Computed values

a-SiO2 slab with 4.1 surface OH per nm², tris(dimethylamino)(methyl)silane adsorbed, surface cell area 1.45 nm²
functional: transition-state theory on ωB97M-V//r²SCAN+rVV10
remark: not checked against measurements; one patch of a glass that a learned potential made; the slab has a lower form
Arrhenius activation energy of molecular desorption at 250 °C: 1.12 eV
log10(k_des/s⁻¹) for molecular desorption at 150 °C: 7.1
log10(k_des/s⁻¹) for molecular desorption at 250 °C: 9.7
log10(k_des/s⁻¹) for molecular desorption at 350 °C: 11.4
log10(k_des/s⁻¹) for molecular desorption at 450 °C: 12.6